Calculated properties

When the Li_Mg–Ti_Mg pair in MgO (Fm3̄m) (charge 0, spin 1/2, about Cs symmetry, nucleus: Mg with 6 O at 2.07 to 2.13 Å, 2.96 Å from the atom with the most spin, mean of 2 alike) is calculated with PBEsol on HSE06 geometries (remark: the isotropic part lacks core polarization), the isotropic ²⁵Mg hyperfine coupling a is -1.10 MHz and the axial ²⁵Mg hyperfine coupling b (A∥ = a + 2b) is -0.18 MHz.